First-principles data

According to transition-state theory on r2SCAN+rVV10, the reaction C4H10O3P* → C4H9* + HO3P* at a full inhibitor layer of butylphosphonic acid (bound by BuPO3H2 → PC4H10O3* + ½ H2; 5.4 per nm²) on clean Cu(111) (supercell area of 1.48 nm²) (remark: this method missed its lab check on layers' densities and losses; a higher saddle may lie on the way; a surface atom is also pulled from its site; other bonds change too; with estimated vibrations) has a common logarithm of the preexponential factor (in s⁻¹) of the forward rate constant at 250 °C of 13.2 and a base-10 logarithm of the forward rate constant in s⁻¹ at 250 °C of -14.7. According to transition-state theory on r2SCAN+rVV10, the reaction CH3O3S* → CH3O2S* + O* at a full inhibitor layer of methanesulfonic acid (bound by MeSO3H → CH3SO3* + ½ H2; 5.7 per nm²) on bare Ru(0001) (1.57 nm² cell) (remark: this method missed its lab check on layers' densities and losses; with estimated vibrations) has a common logarithm of the preexponential factor (in s⁻¹) of the forward rate constant at 250 °C of 15.0 and a base-10 logarithm of the forward rate constant in s⁻¹ at 250 °C of -2.8. According to transition-state theory on r2SCAN+rVV10, the reaction C2H5S2* + H* → ethanedithiol at a full inhibitor layer of 1,2-ethanedithiol (bound by ethanedithiol + NH2* → C2H5S2* + NH3; 3.4 per nm²) on a-Si₃N₄ with 4.3 NH₂/nm² and 4.3 NH/nm² (supercell area of 1.16 nm²) (remark: this method missed its lab check on layers' densities and losses; a lower path may exist; its edge-sharing tetrahedra may be unusually reactive; one patch of a glass that a learned potential made; the products lie above the transition state; the reference surface relaxed to a lower form; the slab has a lower form; with estimated vibrations) has a common logarithm of the preexponential factor (in s⁻¹) of the forward rate constant at 250 °C of 12.4 and a base-10 logarithm of the forward rate constant in s⁻¹ at 250 °C of -9.8.